When neutral Mg on the Cd site (MgCd) in ordered Mg₀.₅Cd₀.₅S₀.₅Se₀.₅ (space group Pmm2, orthorhombic) (supercell size: 32 atoms, reference: pure elements) is calculated with DFT (PBE) (remark: doubtful: it includes the strain energy of another functional's geometry), the energy of formation is -1.5 eV.
We ran PET-OMat-S (machine-learned potential) on a neutral Cu interstitial defect (Cuᵢ) in VWS₄ (space group P-6m2, hexagonal) (supercell size: 24 atoms, reference: pure elements) (remark: doubtful: it includes the strain energy of another functional's geometry) and found that its energy of formation is 0.4 eV.
We ran DFT (PBEsol) on a neutral Pt-on-Ge antisite (9-fold site) in ZrPtGe2 (space group Pmn21) (32-atom cell, from the pure elements) and found that its energy of formation is -0.1 eV.
When a neutral H interstitial in CsHgF3 (space group P4/mmm) (under +2% of biaxial strain in the (001) plane, 30-atom cell, from the pure elements) is calculated with r2SCAN meta-GGA, the energy of formation is 2.5 eV.
We ran rev-vdW-DF2 on neutral W on the Se site (WSe) (site 1 of 3) in ordered WS₀.₅Se₁.₅ (space group P3m1, trigonal) (supercell size: 24 atoms, reference: pure elements) and found that its energy of formation is 5.8 eV.
When a neutral C vacancy (VC) in WZrC₂ (space group R-3m, rhombohedral) (supercell size: 28 atoms, reference: pure elements) is calculated with DFT (PBEsol), the energy of formation is 0.3 eV.
We ran PBE+D3(BJ) on a neutral Se vacancy (site 1 of 6) in Hf3ZrSe6Te2 (space group Pm) (24-atom cell, from the pure elements) and found that its energy of formation is 3.9 eV.
When a neutral Si vacancy (VSi) (site 1 of 2) in HfGe₂Si₃N₈ (space group C2, monoclinic) (supercell size: 28 atoms, reference: pure elements) is calculated with r2SCAN+rVV10 (remark: doubtful: it includes the strain energy of another functional's geometry), the energy of formation is 6.9 eV.